{"formula": "MgS2", "sg": "C2/m", "xc": "MACE-MPA-0 (machine-learned potential)", "shear modulus (Hill average) [GPa]": 21.32, "Young's modulus (Hill average) [GPa]": 57.58, "Poisson's ratio (Hill average)": 0.350, "longitudinal speed of sound in a polycrystal [km/s]": 6.244, "transverse speed of sound in a polycrystal [km/s]": 2.998, "elastic Debye temperature [K]": 365.9}
{"formula": "SnSi4Ge5", "sg": "I-4m2", "xc": "GFN1-xTB (tight binding)", "shear modulus (Hill average) [GPa]": 33.36, "Young's modulus (Hill average) [GPa]": 86.98, "elastic constant C11 [GPa]": 124.7, "elastic constant C12 [GPa]": 40.37, "elastic constant C13 [GPa]": 57.26}
{"formula": "Ga2Te5", "sg": "I4/m", "xc": "PET-OMat-S+D3(BJ) (machine-learned potential)", "shear modulus (Hill average) [GPa]": 19.69, "Young's modulus (Hill average) [GPa]": 46.52, "elastic constant C11 [GPa]": 49.55, "elastic constant C12 [GPa]": 5.91, "elastic constant C13 [GPa]": 12.07, "elastic constant C33 [GPa]": 62.53}
{"formula": "InBPAs", "sg": "Pmm2", "xc": "PBE", "shear modulus (Hill average) [GPa]": 41.95, "Young's modulus (Hill average) [GPa]": 107.5}
{"formula": "AuAg2Sn", "sg": "Pmm2", "xc": "PET-OMAD-S (machine-learned potential)", "shear modulus (Hill average) [GPa]": 9.45, "Young's modulus (Hill average) [GPa]": 27.46}
{"formula": "wurtzite GaAs", "sg": "P63mc", "xc": "GFN1-xTB (tight binding)", "shear modulus (Hill average) [GPa]": 29.97, "Young's modulus (Hill average) [GPa]": 76.21, "energy relative to the zinc blende structure [meV/atom]": 3.64, "Poisson's ratio (Hill average)": 0.271, "Vickers hardness (empirical estimate) [GPa]": 4.526, "longitudinal speed of sound in a polycrystal [km/s]": 4.375, "observed": "GaAs (F-43m): shear modulus = 48.7 GPa, Young's modulus = 116 GPa, Knoop hardness = 750 kgf/mm² (300 K), longitudinal speed of sound = 5.24 km/s; GaAs (sphalerite, F-43m): Poisson's ratio = 0.29"}
{"formula": "NaScZn4P4", "sg": "P2/m", "xc": "PET-OMat-S (machine-learned potential)", "shear modulus (Hill average) [GPa]": 43.74, "Young's modulus (Hill average) [GPa]": 108.3, "Poisson's ratio (Hill average)": 0.238, "longitudinal speed of sound in a polycrystal [km/s]": 5.538, "transverse speed of sound in a polycrystal [km/s]": 3.247, "elastic Debye temperature [K]": 407.8}
{"formula": "InAl2Sb3", "sg": "P3m1", "xc": "PET-MAD-S 1.6 (machine-learned potential)", "shear modulus (Hill average) [GPa]": 23.68, "Young's modulus (Hill average) [GPa]": 61.02, "elastic constant C11 [GPa]": 84.55, "elastic constant C12 [GPa]": 32.32, "elastic constant C13 [GPa]": 26.54, "elastic constant C33 [GPa]": 92.47}
{"formula": "NbMoCo", "sg": "Ima2", "xc": "PET-OMat-S (machine-learned potential)", "shear modulus (Hill average) [GPa]": 75.24, "Young's modulus (Hill average) [GPa]": 202.1, "Poisson's ratio (Hill average)": 0.343, "longitudinal speed of sound in a polycrystal [km/s]": 5.835, "transverse speed of sound in a polycrystal [km/s]": 2.852, "elastic Debye temperature [K]": 388.2}
{"formula": "C", "sg": "Fd-3m", "case": "at 1.5 GPa", "xc": "PBE", "shear modulus (Hill average) [GPa]": 526.3, "Young's modulus (Hill average) [GPa]": 1127, "elastic constant C11 [GPa]": 1063, "elastic constant C12 [GPa]": 125.1, "elastic constant C44 [GPa]": 568.5, "observed": "C (cubic, Fd-3m) at ambient pressure: shear modulus = 532.23 GPa (298 K, quasi-isotropic), C12 = 125 GPa (single crystal); C (diamond, Fd-3m) at ambient pressure: Young's modulus = 1000 GPa, C11 = 1076 GPa (single crystal, 293 K, ultrasonic), C44 = 576 GPa (300 K)"}
{"formula": "ScInN2", "sg": "P4/mmm", "xc": "PET-MAD-S 1.6 (machine-learned potential)", "shear modulus (Hill average) [GPa]": 125.2, "Young's modulus (Hill average) [GPa]": 309.2, "elastic constant C11 [GPa]": 389.4, "elastic constant C12 [GPa]": 75.38, "elastic constant C13 [GPa]": 124.8, "elastic constant C33 [GPa]": 324.8}
{"formula": "Cd3HgSTe3", "sg": "Imm2", "xc": "MACE-MPA-0 (machine-learned potential)", "shear modulus (Hill average) [GPa]": 12.81, "Young's modulus (Hill average) [GPa]": 34.39, "highest zone-centre vibration of the computed cell [cm⁻¹]": 229.8, "energy relative to the R3m order [meV/atom]": 0.964, "Poisson's ratio (Hill average)": 0.342, "longitudinal speed of sound in a polycrystal [km/s]": 3.025}